At the G0W0@r²SCAN level, Pd<sub>2</sub>In<sub>3</sub> (space group P-3m1) shows a τ<sub>e</sub> at 2 eV (G₀W₀) of 13.0 fs, an electron λ<sub>inel</sub> (2 eV, G₀W₀) of 11.7 nm, an electron λ<sub>inel</sub> (5 eV, G₀W₀) of 3.8 nm, a quasihole lifetime at 2 eV from one-shot GW of 13.2 fs and a G0W0 hole inelastic mean free path at 2 eV of 6.2 nm.
At the G0W0@r²SCAN level, L12 ScPt3 (space group Pm-3m) shows a τ<sub>e</sub> at 2 eV (G₀W₀) of 15.2 fs, an electron λ<sub>inel</sub> (2 eV, G₀W₀) of 2.7 nm, an electron λ<sub>inel</sub> (5 eV, G₀W₀) of 1.2 nm, a quasihole lifetime at 2 eV from one-shot GW of 6.0 fs and a G0W0 hole inelastic mean free path at 2 eV of 2.1 nm.
According to G0W0@r²SCAN, Sr<sub>7</sub>Au<sub>5</sub> (space group C2/m) has a τ<sub>e</sub> at 2 eV (G₀W₀) of 3.19 fs, an electron λ<sub>inel</sub> (2 eV, G₀W₀) of 0.8 nm and an electron λ<sub>inel</sub> (5 eV, G₀W₀) of 0.2 nm.
At the G0W0@r²SCAN level, Sr2Au2Sn (space group Immm) shows a τ<sub>e</sub> at 2 eV (G₀W₀) of 7.9 fs, an electron λ<sub>inel</sub> (2 eV, G₀W₀) of 3.9 nm, an electron λ<sub>inel</sub> (5 eV, G₀W₀) of 0.89 nm, a quasihole lifetime at 2 eV from one-shot GW of 5.2 fs and a G0W0 hole inelastic mean free path at 2 eV of 3.5 nm.
According to G0W0@r²SCAN, YZr<sub>4</sub>N<sub>4</sub> (space group I4/m) has a τ<sub>e</sub> at 2 eV (G₀W₀) of 7.6 fs, an electron λ<sub>inel</sub> (2 eV, G₀W₀) of 3.5 nm, an electron λ<sub>inel</sub> (5 eV, G₀W₀) of 0.6 nm, a quasihole lifetime at 2 eV from one-shot GW of 4.3 fs and a G0W0 hole inelastic mean free path at 2 eV of 1.5 nm.
According to G0W0@r²SCAN, HfW (space group Pm-3m) has a τ<sub>e</sub> at 2 eV (G₀W₀) of 5.2 fs, an electron λ<sub>inel</sub> (2 eV, G₀W₀) of 3.7 nm, an electron λ<sub>inel</sub> (5 eV, G₀W₀) of 1.1 nm, a quasihole lifetime at 2 eV from one-shot GW of 2.2 fs and a G0W0 hole inelastic mean free path at 2 eV of 0.9 nm.
At the G0W0@r²SCAN level, HfCo3Al2 (space group P-3m1) shows a τ<sub>e</sub> at 2 eV (G₀W₀) of 6.3 fs, an electron λ<sub>inel</sub> (2 eV, G₀W₀) of 1.72 nm, an electron λ<sub>inel</sub> (5 eV, G₀W₀) of 1.2 nm, a quasihole lifetime at 2 eV from one-shot GW of 6.2 fs and a G0W0 hole inelastic mean free path at 2 eV of 0.4 nm.
According to G0W0@r²SCAN, Ti<sub>4</sub>C<sub>3</sub>N (space group R-3m) has a τ<sub>e</sub> at 2 eV (G₀W₀) of 8.6 fs, an electron λ<sub>inel</sub> (2 eV, G₀W₀) of 2.7 nm, an electron λ<sub>inel</sub> (5 eV, G₀W₀) of 0.8 nm, a quasihole lifetime at 2 eV from one-shot GW of 18.2 fs and a G0W0 hole inelastic mean free path at 2 eV of 9.7 nm.